DFT results

compound & space group & functional & remark & result \\
\hline
Y$_3$MgONSe$_3$(112) slab & P2$_1$/m & r2SCAN+rVV10 & - & ionization potential (IP) 4.45 eV \\
ScHf$_2$TaC$_4$ & P4/mmm & DFT-r2SCAN & - & net spin moment 0.00 Bohr magnetons per atom \\
KPtO$_3$(110) slab & Pn$\bar{3}$ & DFT-r2SCAN & - & surface energy γ 0.99 J/m2 \\
InGa$_3$N$_4$(10$\bar{1}$) slab & Cm & HSE06, as a correction to r2SCAN+rVV10 & from the mean of two faces 1.0 eV apart & HSE06 E$_{vac}$ − E$_{VBM}$ at the most stable surface 6.01 eV; EA (HSE06) 3.79 eV \\